Within HSE06 hybrid DFT, monoclinic As2 Be4 P1 Rb1 (C2/m, no. 12) is found to have a volume of 17 Å³/atom.
Within r²SCAN+rVV10, rhombohedral Co3 Fe3 Pt2 (R-3m, no. 166) (remark: doubtful: it includes the strain energy of another functional's geometry) is found to have a formation energy of -0.1 eV/atom.
Within PET-OMat-S (machine-learned potential), LiVPtZn (F-43m) is found to have a longitudinal speed of sound in a polycrystal of 4.882 km/s, a transverse speed of sound in a polycrystal of 2.442 km/s and an elastic Debye temperature of 341.9 K.
orthorhombic Al1 Ge1 La1 Pt1 (Cmcm, no. 63) was studied in DFT (PBEsol), where its density of states within about 0.2 eV of the Fermi level equals 0.627 states/eV per atom.
orthorhombic As4 Ge1 Hg2 Si1 (Fmm2, no. 42) was studied in r2SCAN meta-GGA, where its density of states within about 0.2 eV of the Fermi level equals 0.165 states/eV per atom.
Zr5Au3 (P4/mmm) was studied in DFT (PBEsol), where its volume equals 20 Å³/atom.
orthorhombic Ir1 Nb2 Ru5 (Pmmm, no. 47) was studied in r2SCAN meta-GGA, where its theoretical band gap equals 0.0 eV.
tetragonal Fe1 Mn1 Se2 (P-4m2, no. 115) was studied in HSE06+D3(BJ), where its magnetic moment equals 1.7 μB/atom.
Ni2Ag2In5Bi (P3m1) (+3% biaxial strain in the (0001) plane, other dimensions held) was studied in r2SCAN meta-GGA, where its theoretical band gap equals 0.0 eV.
monoclinic Co2 Fe3 Ni6 Pd1 (Pm, no. 6) was studied in DFT (PBEsol), where its density of states within about 0.4 eV of the Fermi level equals 1.059 states/eV per atom, its spin polarisation near the Fermi level equals -49.40 % and its largest spin moment on one atom equals 2.749 μB.
Within HSE06 hybrid DFT, monoclinic As1 Ba4 N2 P1 Zn2 (Pm, no. 6) is found to have a theoretical smallest direct gap of 1.512 eV.
Within HSE06 hybrid DFT, IrIn4 (Im-3m) is found to have a theoretical band gap of 0.0 eV.